Computed values

low-density amorphous InGaZnO$_{4}$ (5.24 g/cm³), In atom (neighbours O at 2.07, 2.07, 2.11, 2.12 and 2.32 Å; nearest metal Zn at 2.96 Å; 5.73 Å from the defect) at an O vacancy holding one H (charge 0; as H on metal; the missing O was bonded to 2 In and 2 Zn; nearest metals In at 2.1 Å, Zn at 2.4 Å, In at 2.4 Å, Zn at 2.6 Å and Ga at 4.1 Å) | LAK on r2SCAN geometries (remark: a learned potential made the glass; this form is never the stable one in HSE06) | net s spin on the atom (in its PAW sphere): 0.003 electrons | net p spin on the atom (in its PAW sphere): 0.001 electrons | net d spin on the atom (in its PAW sphere): 0.001 electrons